At the r2SCAN+rVV10 level, an O atom (bonded to C and Al, and to Hf of the surface) of intact adsorbed AlMe2(OiPr) on bare monoclinic-phase HfO₂ (-111) substrate (surface concentration Γ = 0.76 nm⁻²) shows an O-C bond distance of 1.45 angstrom, an O-Al bond distance of 1.85 angstrom, a d(O–Hf_surf) of 2.18 angstrom and a height above the topmost non-hydrogen atom of the adsorbate-free surface of 0.8 angstrom. At the r2SCAN+rVV10 level, an O atom (in C2H3O2; bonded to C, and to Si of the surface; one of 2 alike) of reacted acetic acid (split into C2H3O2 (on Si) and H (on N)) on clean β-Si₃N₄(10-10) surface (surface concentration Γ = 0.76 nm⁻²) (remark: other products may be lower) shows an O-C bond distance of 1.28 angstrom, a d(O–Si_surf) of 1.77 angstrom and a height above the topmost non-hydrogen atom of the adsorbate-free surface of 2.0 angstrom. According to r2SCAN+rVV10, an O atom (in C6H15O6Si; bonded to C and Si; accepting an H bond from O; one of 3 alike) of the adsorbed product of the step O-Si(OEt)3* + O3 → O-Si(OEt)2(OCHMe-OOOH)* (earlier: Si(OEt)4 binds at O-H and loses OEt as EtOH) on OH-terminated α-cristobalite SiO₂(101) bearing 4.9 single Si–OH groups per square nanometer (surface concentration Γ = 0.61 nm⁻²) (remark: the product may have lower forms) has an O-C bond distance of 1.45 angstrom, an O-Si bond distance of 1.62 angstrom, a H···A contact length of the accepted hydrogen bond (D = O) of 1.82 angstrom and a height above the topmost non-hydrogen atom of the adsorbate-free surface of 1.4 angstrom. According to r2SCAN+rVV10, an O atom (in C2H2F3O2; bonded to C, and to Si of the surface) of reacted CF3COOH (turned into C2H2F3O2 (with H from the slab, on Si)) on H-terminated Si(111) (one H per top-layer Si atom) (surface concentration Γ = 0.87 nm⁻²) (remark: other products may be lower) has an O-C bond distance of 1.40 angstrom, a d(O–Si_surf) of 1.68 angstrom and a height above the topmost non-hydrogen atom of the adsorbate-free surface of 1.7 angstrom.